When rhombohedral AcKSe2 (R-3m) (biaxial ε∥ = -2%, (0001) plane) is calculated with hybrid DFT (HSE06), the calculated smallest valence-to-conduction band gap at the same k-point is 3.458 eV.
We ran hybrid DFT (HSE06) on wolframite-type gallium orthotantalate (P2/c) (biaxial ε∥ = +2.4%, (001) plane) and found that its calculated smallest valence-to-conduction band gap at the same k-point is 5.351 eV, its strain energy is 13.33 meV atom⁻¹ and its average in-plane stress (tensile positive) is 7.978 GPa.
When monoclinic seleninyl difluoride (P21/m) (P = 1 GPa) is calculated with r2SCAN+D4, the calculated smallest valence-to-conduction band gap at the same k-point is 4.517 eV.
When trigonal ordered Mg0.5Hg0.5S (P3m1) is calculated with DD-RSH-CAM, the calculated smallest valence-to-conduction band gap at the same k-point is 2.040 eV.
When InAl2NP2 (Imm2) (at 2 GPa) is calculated with hybrid DFT (HSE06), the calculated smallest valence-to-conduction band gap at the same k-point is 1.857 eV.
We ran r2SCAN+rVV10 on rhombohedral CaLa2SnO6 (R3) and found that its calculated smallest valence-to-conduction band gap at the same k-point is 4.827 eV.
We ran SG4 on orthorhombic ordered Cd0.2Zn0.8Te (Imm2) and found that its calculated smallest valence-to-conduction band gap at the same k-point is 1.107 eV.
We ran DFT (r2SCAN) on tetragonal Pb4CdSe5 (I4/m) and found that its calculated smallest valence-to-conduction band gap at the same k-point is 1.207 eV.